VNiGa (P6_3/mmc, #194) | HSE06 | calculated energy band gap: 0.00 eV
ScRh2CoB (P4/mmm), neutral Sc-on-Co antisite, 30-atom cell, from the pure elements | PBEsol | formation energy: 0.47 eV
TiPdGe (P31m, #157), Mn_Ti defect, 1/9 substitution | r²SCAN | ΔE_sub: 1.11 eV
Mn3Cu3Se8 (R-3m), neutral Mn-on-Cu antisite (4-fold site), 28-atom cell, from the pure elements | BLYP (remark: doubtful: it includes the strain energy of another functional's geometry) | formation energy: -0.33 eV